DFT results

formula & theory & remark & CBO (second layer relative to the first layer) [eV] \\
\hline
Zn₀.₀₆₂₅Cd₀.₀₆₂₅Mg₀.₈₇₅S/Ge heterojunction (substrate: Ge(110)) & HSE06+SOC & this method failed a lab check: barrier for electrons & -0.396 \\